Computed values

Task: estimate the rev-vdW-DF2 result for Al(CH₃)* + H* → Al* + CH₄* on Al/Ir-terminated IrAl(110).
Answer: Al–C distance in the transition state, breaking bond 2.15 angstrom, carbon-hydrogen distance in the activated complex (bond being formed) 1.41 angstrom, imaginary frequency of the transition state (magnitude, rigid slab) 1316 1/cm, net QTAIM charge on the adsorbate in the transition state 1.30 e and ZPE difference between transition state and initial state -0.02 eV

Task: estimate the rev-vdW-DF2 result for Al(C₂H₅)₂Cl* dissociation into Al(C₂H₅)Cl* and C₂H₅* on the Al-terminated θ-CuAl₂(001) surface.
Answer: Al–C distance in the transition state, breaking bond 2.65 angstrom, imaginary frequency of the transition state (magnitude, rigid slab) 83 1/cm, net QTAIM charge on the adsorbate in the transition state -0.67 e and ZPE difference between transition state and initial state -0.01 eV

Q: What does rev-vdW-DF2 give for the reaction Al(CH3CH(CH2)CH3)2(CH3)* → Al(CH3CH(CH2)CH3)(CH3)* + CH3CH(CH2)CH3* on Al-terminated γ-TiAl(110)?
A: The Al–C distance in the transition state, breaking bond is 2.63 angstrom, the imaginary frequency of the transition state (magnitude, rigid slab) is 75 1/cm, the net QTAIM charge on the adsorbate in the transition state is -1.24 e and the ZPE difference between transition state and initial state is -0.02 eV.

Q: What does rev-vdW-DF2 give for the reaction Al(CH3CH(CH2)CH3)(dmap)* → Al(dmap)* + CH3CH(CH2)CH3* on Al/Ni-terminated NiAl(110) (dmap: 1-dimethylamino-2-propoxide)?
A: The Al–C distance in the transition state, breaking bond is 2.70 angstrom, the imaginary frequency of the transition state (magnitude, rigid slab) is 91 1/cm, the net QTAIM charge on the adsorbate in the transition state is 0.13 e and the ZPE difference between transition state and initial state is -0.04 eV.